Calculated properties

* tetragonal La12Sn3Al in #123: GGA-PBEsol (remark: without LO-TO splitting) maximum zone-center phonon frequency (no LO-TO splitting) 179 cm⁻¹
* tetragonal RbMgLiTe2 in #119: PET-MAD-S 1.6 (machine-learned potential) (remark: without LO-TO splitting) maximum zone-center phonon frequency (no LO-TO splitting) 314 cm⁻¹